Simulation summary

According to DFT (PBE), Ni₂₁V₂B₆ (Fm3̄m, no. 225) has a magnetization M of 0.0 μ_B/atom.
According to DFT (PBE), Ni₉Pt₂Fe (Cmmm, no. 65) (+3% biaxial strain in the (001) plane) has a magnetization M of 0.8 μ_B/atom.